First-principles data

ZrH2 (101) grown on AlB2 (10-11); r2SCAN+rVV10; W_sep 2.43 J m⁻²; shortest nearest-neighbor distance across the interface 1.96 Å; work function difference (ZrH2 minus AlB2) -0.75 eV
LaNi2 (111) grown on TaN (11-20) (P-6m2); r2SCAN+rVV10; W_sep 3.41 J m⁻²; shortest nearest-neighbor distance across the interface 2.37 Å; work function difference (LaNi2 minus TaN) -1.94 eV
TiAl3 (112)/RbLuSe2 (10-14) interface; r2SCAN+rVV10 with HSE06 band edges (remark: this method failed a lab check: a barrier's change between two metals on one substrate); n-type SBH 0.89 eV; p-type SBH 1.76 eV
In0.25Ga0.75As on GaAs(001) with H incorporated interstitially at the interface, 1.56×10¹⁴ cm⁻²; HSE06; energy of an interstitial in bulk GaAs relative to the main interface site 0.10 eV; ΔE (interface interstitial minus main interface site) 0.00 eV; energy of an interstitial in bulk In0.25Ga0.75As relative to the main interface site -0.06 eV
tetragonal MoO2 (100) grown on K2Se (111); r2SCAN+rVV10; shortest nearest-neighbor distance across the interface 2.72 Å; interfacial dipole energy 2.84 eV
junction between CaxPb1−xSnO3 (x = 0.5) and BaxPb1−xTiO3 (x = 0.5), (001) orientation, at the in-plane lattice constant of SrTiO3; a dielectric-dependent hybrid+SOC; VBO (Ca0.5Pb0.5SnO3 relative to Ba0.5Pb0.5TiO3) -0.181 eV; computed energy gap of Ca0.5Pb0.5SnO3 3.514 eV; computed energy gap of Ba0.5Pb0.5TiO3 2.465 eV
junction between β-(AlxGa1−x)2O3 (x = 0.375) and β-Al0.25In0.25Ga1.5O3, (010) orientation, at the in-plane lattice constant of β-Al0.75Ga1.25O3; a dielectric-dependent hybrid+SOC; CBO (β-Al0.25In0.25Ga1.5O3 relative to β-Al0.75Ga1.25O3) -0.848 eV; computed energy gap of β-Al0.75Ga1.25O3 5.973 eV; computed energy gap of β-Al0.25In0.25Ga1.5O3 5.085 eV
Nb(110) on Nb2O5(100) (B-type pentoxide structure); r2SCAN+rVV10 (remark: this method failed its lab check); W_sep 3.45 J m⁻²; work of adhesion (limited to the metal's work of cohesion) 3.45 J m⁻²; contact angle (CA) 67 °
H interstitial at the graded Si(111)/SiO2 interface, 0.65×10¹⁴ cm⁻²; r²SCAN (remark: another sort of site lies lower; an idealized interface; this method failed its lab check); impurity energy at the interface relative to the Si interior -0.16 eV
TiGe2 on ZnO(10-10); r²SCAN; interfacial energy σ -1.94 J m⁻²
cubic ZnS (110)/CuAlSe2 (110); r2SCAN+rVV10; VBO (ZnS relative to CuAlSe2) -1.28 eV
a-Al0.9Zn0.1O1.45/1L WS2; r2SCAN with hybrid band edges (remark: a learned potential made the glass; this method failed its lab check); CBO (barrier for electrons) 1.627 eV; VBO (barrier for holes) 3.103 eV
junction between KxAg1−xNbO3 (x = 0.5) and KTaxNb1−xO3 (x = 0.5), (001) orientation, at the in-plane lattice constant of KTa0.5Nb0.5O3; a dielectric-dependent hybrid+SOC (remark: this method failed a lab check: barrier for electrons); CBO (KTa0.5Nb0.5O3 relative to K0.5Ag0.5NbO3) 0.233 eV
junction between Zn0.75Mg0.25Se0.75Te0.25 and InP1−xSbx (x = 0.0625), (110) orientation, at the in-plane lattice constant of InP0.9375Sb0.0625; HSE06+SOC; VBO (Zn0.75Mg0.25Se0.75Te0.25 relative to InP0.9375Sb0.0625) -0.440 eV; computed energy gap of Zn0.75Mg0.25Se0.75Te0.25 2.018 eV; computed energy gap of InP0.9375Sb0.0625 1.106 eV
Ni(111) on MoSi2(110) (molybdenum disilicide structure); r2SCAN+rVV10 (remark: this method failed its lab check); W_sep 4.33 J m⁻²; work of adhesion (limited to the metal's work of cohesion) 4.33 J m⁻²; contact angle (CA) 41 °
Pt3Si/Ge (111) Schottky contact; r2SCAN with HSE06 band edges; n-type SBH 0.72 eV; p-type SBH -0.07 eV